DFT results

At the DFT-LDA level, CaO3 (Aea2, no. 41) shows an electron effective mass m* of 1.34 m0.
According to r²SCAN, CdSnGeO4 (Pmc21, no. 26) has an electron effective mass m* of 1.29 m0.
According to HSE, Ba2AlBiO6 (Fm-3m, no. 225) has an electron effective mass m* of 0.19 m0.
At the WC level, Ba2RuH6 (Fm-3m, no. 225) shows an electron effective mass m* of 1.14 m0.
At the r²SCAN-L level, Al8P4As3Sb (P3m1) shows an electron effective mass m* of 0.40 m0.
According to r²SCAN, ScBiO4 (C2/c, no. 15) has an electron effective mass m* of 0.39 m0.
At the GGA-PBEsol level, Rb2ZrClBr5 (I4mm, no. 107) (remark: doubtful) shows an electron effective mass m* of 1.37 m0.
According to GGA-PBEsol, ordered Ba0.125Sr0.875Ge2 (Pm, no. 6) (remark: doubtful: the gap is so narrow that the bands may be inverted) has an electron effective mass m* of 0.24 m0.
At the DFT-LDA level, Sc2ZnGeO6 (R-3) shows an electron effective mass m* of 0.67 m0.
At the r²SCAN level, CsKRb2Mg4As4 (I4mm, no. 107) shows an electron effective mass m* of 0.17 m0.
According to mBEEF, K2CdO2 (I4/mmm, no. 139) has an electron effective mass m* of 0.77 m0.
According to AM05, KAg3ZrSe4 (P-43m) has an electron effective mass m* of 0.27 m0.